According to r2SCAN+rVV10, Cs₂LiScBr₆ in P3̄m1 has a formation enthalpy of -2.03 eV per atom. According to r2SCAN+rVV10, LiNbOCl₄ in C2 has a theoretical density of 2.90 g/cm³, an energy relative to the most stable decomposition products of 36 meV/atom and a cohesive energy of 4.34 eV per atom. At the VASP (LDA) level, ballistically displaced Cd in GaAs subjected to −1% strain shows a threshold energy for atomic displacement of 8.49 eV, an e-beam energy at the onset of atomic displacement of 329 keV, a Frenkel defect energy of 3.44 eV and an activation energy for return of 0.380 eV. According to RPBE, an IrSi₂(111̄) slab in C2/m has a DFT-RPBE adsorption energy E_ads of C of 3.61 eV, a RPBE adsorption energy of CH₃ of 0.12 eV and a relative adsorption energy Ead(C) − Ead(CH₃) at the RPBE level of 3.49 eV. At the r2SCAN level, the (001) surface of LaRuSi in P4/nmm shows a specific surface energy of 0.42 J/m². At the DFT code (PBEsol) level, ZrO2: monoclinic ZrO2 with 2 Al and 1 O added, and 2 Zr removed, in charge state −1, structure a6a5e4 shows an energy relative to the starting structure of -0.05 eV. At the r2SCAN level, ThPa3As in I4/mmm shows a theoretical density of 13.37 g/cm³, an energy relative to the most stable decomposition products of 178 meV/atom, a cohesive energy of 6.05 eV per atom and a DOS at the Fermi level of 1.64 per eV per atom. According to r2SCAN+rVV10, a KBaPt₃Sb₃(0001) slab in P6̄ has a specific surface energy of 0.38 J/m².